Calculated properties

With rev-vdW-DF2, we obtain for an ordered monolayer of the amine C12H27N (R-NH2 → RNH2*, R = dodecyl) on bare (100)-oriented ZrN surface (remark: this kind of calculation missed its lab check) a molecular areal density of lowest energy per molecule (candidates 3.18, 3.82 and 4.77) of 3.18 molecules/nm². Calculations on a surface O atom (bonded to 2 Hf, and to Al of the adsorbate; level with the adsorbate-free surface's top heavy atom) beside intact adsorbed AlCl3 on bare monoclinic HfO2(-111) (coverage 0.76 per nm²) with r²SCAN ΔSCF on r²SCAN+rVV10 geometries (remark: its lab check passed, but had no case like this) yield a binding energy E<sub>b</sub> of the oxygen 1s level with respect to the vacuum level of the surface without adsorbates (calibrated to one measured line) of 535.59 eV, an O 1s CLS relative to the substrate component of 0.11 eV, an initial-state contribution to the O 1s core-level shift relative to the substrate peak of -0.41 eV and a final-state contribution to the O 1s core-level shift relative to the substrate peak of 0.52 eV. Calculations on the reaction Ni(CH2CHCH2)Cp(g) + 3 SiH3N(CH3)2(g) → NiSi2(s) + CpH(g) + SiH3CH2CHCH2(g) + 3 HN(CH3)2(g) + H2(g) with CCSD(T) with measured sublimation enthalpies and rev-vdW-DF2's formation energy of the solid yield an enthalpy change of the reaction at 298 K of -0.89 eV. With r2SCAN meta-GGA, we obtain for an O atom (bonded to 3 Ga; to 2 Ga and 1 Zn without the defect; 3.74 Å from the defect) at an O vacancy (charge +2; the missing O was bonded to 2 Ga and 1 Zn; nearest metals Ga at 2.3 Å, Ga at 2.5 Å, Ga at 2.6 Å, Zn at 3.1 Å and Ga at 3.4 Å) in amorphous ternary oxide containing gallium and zinc in a mole ratio of 2 to 1 (remark: such values missed their lab check; a learned potential made the glass) a nuclear quadrupole coupling constant C_Q of ¹⁷O of -4.90 MHz and an electric field gradient asymmetry parameter of 0.62. Calculations on interstitial H in the near-interface region of the HfO<sub>2</sub>/GaAs(110) system (6.2 Å into the GaAs from interface 2, the lower (110) face of GaAs against HfO2, bonded to 1 As + 1 Ga at charge +1, bonded to 1 Ga at charge -1) with HSE06 hybrid DFT (remark: one site in one model; its depth differs with its charge; this method missed its lab check; includes rebonding) yield a mass-weighted distortion ΔQ (+1/-1) of 10.4 amu^½ Å. Calculations on restructured a-Si<sub>3</sub>N<sub>4</sub> with NH<sub>2</sub> and NH groups after adsorption of 1.7 HF molecules per nm² (surface unit cell of 1.16 nm²) with r²SCAN+rVV10 (remark: a rebuilt layer, which a real surface needn't reach; one patch of a glass that a learned potential made; the starting surface has a lower form) yield a modification-induced vacuum level shift, measured against the potential deep inside the slab of -0.39 eV. With r2SCAN meta-GGA, we obtain for a complex of an interstitial Cu atom and a substitutional Ga impurity at the Al site in α-aluminum(III) oxide (space group R-3c) (in the q = +1 charge state) (remark: such values missed their lab check) an O 1s core-electron binding energy shift ΔCEBE referenced to defect-free bulk (initial-state model, mean of 3 atoms at a distance of 1.7 Å from the defect centre) of 0.55 eV, an O 1s core-electron binding energy shift ΔCEBE referenced to defect-free bulk (initial-state model, mean of 3 atoms at a distance of 2.1 Å from the defect centre) of 0.74 eV, an O 1s core-electron binding energy shift ΔCEBE referenced to defect-free bulk (initial-state model, mean of 3 atoms at a distance of 3.5 Å from the defect centre) of 0.66 eV and an O 1s core-electron binding energy shift ΔCEBE referenced to defect-free bulk (initial-state model, mean of 3 atoms at a distance of 3.9 Å from the defect centre) of 0.74 eV. Calculations on an O atom (bonded to 4 Hf at 2.04 to 2.41 Å; 2.6 Å from the defect's centre; 3.4 Å into the amorphous HfO2 from the interface) at an O vacancy (charge 0; 2.7 Å into the amorphous HfO2 from the interface) in a stack of Si(001) with an overlayer of HfO<sub>2</sub> with HSE06 ΔSCF (remark: atoms' shifts narrowly missed their lab check; one small model of the interface) yield an O 1s binding energy shift with respect to the same atom without the defect of -0.01 eV. With ωB97X-D3(BJ), we obtain for the gas-phase abstraction CuI + SiCl3 → Cu + SiCl3I a ΔS of reaction at 1 bar and 298 K of -46.9 J/(mol K) and a zero-point vibrational energy contribution to the heat of reaction of 2.5 kJ mol⁻¹. Calculations on an interstitial Pt atom in dinickel silicide (Ni<sub>2</sub>Si) (space group Pnma) with PBEsol on r²SCAN geometries (remark: not checked against measurements; it pushes an atom of Ni off its site) yield an E<sub>sol</sub>(Pt) vs. bulk Pt of 3.20 eV. With RPBE-D3(0) on r²SCAN+rVV10 geometries, we obtain for one Br atom on a suspended h-BN monolayer with a N-centred tetravacancy (the N and its three nearest neighbours removed) (remark: r2SCAN+rVV10 missed the one such barrier measured; bonds of the sheet break open; the top is no saddle, but the path's highest minimum; partly strain, at r2SCAN+rVV10's lattice constant) a relative energy ΔE at the permeation TS (vs. free atom) of -0.78 eV, an energy of the penetration transition state referenced to ½ Br<sub>2</sub> of 0.34 eV and a transition-state energy for passing through, relative to an adatom on the pristine sheet of -0.30 eV. With transition-state theory on RPBE with PBEsol's prefactor, we obtain for a single Pt adatom at a type-A step edge (square microfacet) of Ti(0001) (remark: the same calculation in r2SCAN+rVV10 missed its lab check on barriers; the prefactor is assumed, and may be tenfold off) a step-down rate per path via exchange with a step-edge atom at 25 °C of 48 s⁻¹, a step-down rate per path via exchange with a step-edge atom at 100 °C of 6600 s⁻¹, a step-down rate per path via exchange with a step-edge atom at 250 °C of 1.8e+06 s⁻¹ and a step-down rate per path via exchange with a step-edge atom at 400 °C of 4e+07 s⁻¹. Calculations on a complex of a Re vacancy and an interstitial O atom in Al<sub>6</sub>Re (space group Cmcm) with PBEsol + defect scattering theory (remark: not checked against measurements; only the initial slope, as a whole at.% may add far less; probably only metastable against splitting into two defects) yield a Tr(Δρ<sub>0</sub>)/(3c) (c → 0) of 135 μΩ cm per at.%. With rev-vdW-DF2, we obtain for AlH(CH<sub>3</sub>)<sub>2</sub>Cl on the Al/Ru-terminated (110) surface of RuAl (remark: this method missed its lab check; some starts fell apart, so it may be short-lived) a formation energy (reference phases: Al(s), CH<sub>4</sub>(g), HCl(g), H<sub>2</sub>(g)) of -1.92 eV. Calculations on an O atom (bonded to 2 In and 1 Ga; 2.69 Å from the defect) at an O vacancy holding two H (charge +2; as one H on metal and a hydroxyl; the missing O was bonded to 4 In; nearest metals In at 2.1 Å, In at 2.2 Å, In at 2.5 Å, In at 2.6 Å and Ga at 3.6 Å) in amorphous ternary oxide containing indium and gallium in a mole ratio of 2 to 1 with HSE06 on r²SCAN geometries (remark: such values missed their lab check; a learned potential made the glass) yield a nuclear quadrupole coupling constant C_Q of ¹⁷O of 6.35 MHz. Calculations on an O atom (neighbours Zn at 1.96 Å (which has 5 O), In at 2.07 Å (5 O), In at 2.25 Å (6 O), In at 2.30 Å (6 O)) in amorphous ternary oxide containing indium and zinc in a mole ratio of 2 to 1 (pristine, quenched model 5, 1 eV broadening, energies calibrated against the measured ZnO peak) with r²SCAN with a full core hole (remark: not checked against measurements; a learned potential made the glass) yield a peak absorption cross section at the oxygen K edge (1st peak out of 4) of 0.93 Mb, a σ<sub>peak</sub> (O K-edge, 2nd of 4 peaks) of 0.71 Mb, an O K-edge absorption cross section at the 3rd of 4 peaks of 0.41 Mb and a peak absorption cross section σ<sub>peak</sub> at the oxygen K edge (4th peak out of 4) of 0.38 Mb.